Computed values

The recoil ejection of GeH from the surface of Si0.5Ge0.5(100), with OH on each dimer's Si and H on its Ge, on alternate sides of the row (kick along the outward normal to the group GeH as a whole, which has 1 Ge-Ge and 2 Ge-Si bonds to the surface and whose Ge lies 2.12 Å below the highest atom, 1.22 nm² cell at 0 K, one trajectory after a recoil of 8.166 eV) was studied in r²SCAN molecular dynamics, where its net spin moment inside the atomic spheres of the GeH at 144.74 fs equals 0.74 μ_B and its net spin moment inside the atomic spheres of the GeH at 182.16 fs equals 0.76 μ_B.